1. Ti-substituted Pca2₁ ZrO<sub>2</sub>, 6.25% of cation sites, clamped to the polar phase's (111) plane at -1% biaxial strain, in its own lowest orientation, one quasi-random Zr30Ti2O64 cell: r2SCAN+rVV10 mean Bader charge of Ti 2.35 e, mean Bader charge of Zr 2.69 e, mean Bader charge of O -1.33 e
2. titanium-doped tetragonal-phase HfO<sub>2</sub> (P42/nmc), doping level 12.5% of cation sites, clamped to the polar phase's (111) plane at 0% biaxial strain, in its own lowest orientation, one quasi-random Hf28Ti4O64 cell: r2SCAN+rVV10 (remark: the tetragonal cell is distorted, and is tetragonal only on average) mean Bader charge of Ti 2.34 e, mean Bader charge of Hf 2.74 e, mean Bader charge of O -1.34 e
3. Ti-substituted Pca2₁ Hf<sub>0.5</sub>Zr<sub>0.5</sub>O<sub>2</sub>, 6.25% of cation sites, clamped to the polar phase's (001) plane at +1% biaxial strain, in its own lowest orientation, one quasi-random Hf15Zr15Ti2O64 cell: r2SCAN+rVV10 mean Bader charge of Ti 2.36 e, mean Bader charge of Hf 2.73 e, mean Bader charge of Zr 2.69 e, mean Bader charge of O -1.34 e
4. titanium-doped HfO<sub>2</sub>, antipolar orthorhombic phase (Pbca), dopant concentration 6.25% of cation sites, clamped to the polar phase's (111) plane at +1% biaxial strain, in its own lowest orientation, one quasi-random Hf30Ti2O64 cell: r2SCAN+rVV10 mean Bader charge of Ti 2.36 e, mean Bader charge of Hf 2.73 e, mean Bader charge of O -1.35 e
5. nonpolar orthorhombic Pbcn polymorph of Hf<sub>0.5</sub>Zr<sub>0.5</sub>O<sub>2</sub> at an Ti cation fraction of 18.8%, stress-free, one quasi-random Hf13Zr13Ti6O64 cell: r2SCAN+rVV10 mean Bader charge of Ti 2.38 e, mean Bader charge of Hf 2.73 e, mean Bader charge of Zr 2.70 e, mean Bader charge of O -1.33 e